Simulation summary

Formula	Space group	Method	Number of electrons in occupied 4p states per Ge atom	DOS-weighted average of E − E$_{F}$ over occupied Ge 4p states [eV]
orthorhombic Y$_{2}$Ir$_{3}$Ge$_{4}$	Cmce	DFT-r2SCAN	2.8	-3.88